{"compound": "monoclinic hafnia", "system": "Hf-site In, total magnetic moment 2 μB for q = +1 and 1 μB for q = 0", "method": "DD-r2SCAN", "remark": "the same atoms are lower as another defect; such values missed their lab check", "photon energy of vertical emission on electron capture at charge +1, if radiative [eV]": 4.47}